| compound | case | method | remark | result |
|---|---|---|---|---|
| inward diffusion of H at the Mo(100) surface | 1.3 H atoms/nm², from its most stable site on the surface to that up to 2.15 Å deep | BEEF-vdW on rescaled rev-vdW-DF2 geometries | the same calculation in rev-vdW-DF2 missed its lab check | zero-point-exclusive overall barrier height 1.37 eV |
| α-cristobalite SiO2(101) surface with 4.9 single silanol groups/nm² | reaction O-Si(OEt)3* + OH → O-Si(OEt)2(OCHMe)* + H2O (hydrogen abstraction by a radical; following O-H* + Si(OEt)4 → O-Si(OEt)3* + EtOH; the grafted Si is bonded to one O of the surface), 1.63 nm² cell | RPBE//r²SCAN+rVV10 | not checked against measurements; no saddle was found | effective barrier with desorption included (largest climb from any state to a later one along the reaction path) 0.32 eV |
| out-diffusion of H at the C54-TiSi2(131) surface terminated by both Si and Ti | axes a < b < c, the most weakly bound atom of an adsorbed layer of 9.5 H atoms/nm² (7 per cell), with the others left on the surface, from its most stable site 2.15 to 4.3 Å deep to that up to 2.15 Å deep | BEEF-vdW on rescaled rev-vdW-DF2 geometries | not checked against measurements | zero-point-exclusive overall barrier height 0.48 eV |
| migration of the Cl atom deeper into ScSi at its Sc-terminated (010) surface | axes c < a < b, 1.7 Cl atoms/nm², from its most stable site on the surface to that 2.15 to 4.3 Å deep | BEEF-vdW on rescaled rev-vdW-DF2 geometries | not checked against measurements; the saddle leads to a state with a displaced host atom | zero-point-exclusive overall barrier height 5.90 eV |